DFT results

tetragonal FePt2Ni in P4mm by DFT-r2SCAN → density of states N(E) averaged over approximately EF ± 0.4 eV 0.830 states/eV per atom, spin polarization P close to the Fermi level -49.78 %, maximum site-projected spin moment 3.276 μB
hexagonal PtAu in P6_3/mmc, (10-10) slab, 9.7 Å slab by DFT-HSE06 (remark: doubtful) → density of states N(E) averaged over approximately EF ± 0.4 eV 0.492 states/eV per atom
cubic CaMgScIn in F-43m by vdW-DF3-opt2 → density of states N(E) averaged over approximately EF ± 0.4 eV 0.710 states/eV per atom
tetragonal Ca3ScAu4 in P4/mmm by WC → density of states N(E) averaged over approximately EF ± 0.4 eV 0.644 states/eV per atom
tetragonal ScRhGa5 in P4/mmm, neutral missing Rh atom (V_Rh), periodic cell with 28 atoms by DFT (LDA) → density of states N(E) averaged over approximately EF ± 0.4 eV 0.355 states/eV per atom
orthorhombic ZrPd8 in Immm by DFT-PBEsol → density of states N(E) averaged over approximately EF ± 0.4 eV 0.883 states/eV per atom
orthorhombic W2Ru5Co in Amm2, Ta substituting for W (Ta_W) (site 1 of 2), 1 in every 8 substituted by DFT-PBEsol → density of states N(E) averaged over approximately EF ± 0.4 eV 0.972 states/eV per atom
trigonal VMo3Ga2C2 in P3m1 by DFT-PBEsol → density of states N(E) averaged over approximately EF ± 0.4 eV 0.603 states/eV per atom
trigonal Mg3RhPt2In3 in P31m, neutral antisite In on the Pt sublattice (In_Pt), periodic cell with 54 atoms by DFT-PBEsol → density of states N(E) averaged over approximately EF ± 0.4 eV 0.402 states/eV per atom
Ti2TaNbC4 in R-3m, neutral Ti-on-Ta antisite, 32-atom cell by LAK → density of states N(E) averaged over approximately EF ± 0.4 eV 0.270 states/eV per atom
B1 gallium arsenide by DFT-PBEsol → density of states N(E) averaged over approximately EF ± 0.4 eV 0.501 states/eV per atom
orthorhombic Pd4NiCuSn2 in Pmmm, neutral antisite Pd on the Sn sublattice (Pd_Sn), periodic cell with 32 atoms by HSE12s → density of states N(E) averaged over approximately EF ± 0.4 eV 0.260 states/eV per atom
hexagonal HfNbCS in P-6m2, Ta substituting for Nb (Ta_Nb), 1 in every 8 substituted by HISS → density of states N(E) averaged over approximately EF ± 0.4 eV 0.262 states/eV per atom
cubic Mn2CoSn in F-43m by AM05 (remark: doubtful) → density of states N(E) averaged over approximately EF ± 0.4 eV 1.005 states/eV per atom, spin polarization P close to the Fermi level 48.64 %, maximum site-projected spin moment 2.954 μB
monoclinic SnGe6Si in Cm, neutral missing Ge atom (V_Ge) (site 10 of 12), periodic cell with 48 atoms by DFT-r2SCAN → density of states N(E) averaged over approximately EF ± 0.4 eV 0.122 states/eV per atom
CaMg2Rh in Pnma, neutral Ca vacancy, 32-atom cell by AM05 → density of states N(E) averaged over approximately EF ± 0.4 eV 0.469 states/eV per atom
Sc5RuAu4 in P4/mmm, Lu substituting for Sc (site 1 of 3), 10% Lu by DFT-PBEsol → density of states N(E) averaged over approximately EF ± 0.4 eV 0.709 states/eV per atom
MgSc2Ru4Al in P4/mmm by r2SCAN+D3(BJ)-ATM → density of states N(E) averaged over approximately EF ± 0.4 eV 0.923 states/eV per atom
trigonal Ta3NbW2C3 in P3m1, neutral missing W atom (V_W) (site 1 of 2), periodic cell with 36 atoms by DFT-r2SCAN → density of states N(E) averaged over approximately EF ± 0.4 eV 0.333 states/eV per atom
Ca2TaPt3Si4 in P-4m2, neutral Si vacancy (site 1 of 3), 40-atom cell by DFT-HSE06 → density of states N(E) averaged over approximately EF ± 0.4 eV 0.327 states/eV per atom
tetragonal TaVPd6 in P4/mmm by r2SCAN+rVV10 → density of states N(E) averaged over approximately EF ± 0.4 eV 0.421 states/eV per atom, maximum site-projected spin moment 2.195 μB
Pb8Se3S3 in C2/m by DFT (LDA) → density of states N(E) averaged over approximately EF ± 0.4 eV 0.356 states/eV per atom
tetragonal V3Cr in P4/mmm by HISS → density of states N(E) averaged over approximately EF ± 0.4 eV 0.850 states/eV per atom
tetragonal Mg2Au4AgZn in P4/mmm by DFT-r2SCAN → density of states N(E) averaged over approximately EF ± 0.4 eV 0.260 states/eV per atom